Simulation summary

Q: What does r2SCAN+D3(BJ) give for AlSe (space group R-3m)?
A: The formation energy is -0.8 eV per atom.

Q: What does DFT (r2SCAN) give for monoclinic MnCu2SnTe3Se (space group Cm) (on the lattice of MgCu2SnTe3Se)?
A: The average nearest-neighbor distance is 2.541 angstrom and the average of the 4 shortest interatomic distances from the Mn site is 2.708 angstrom.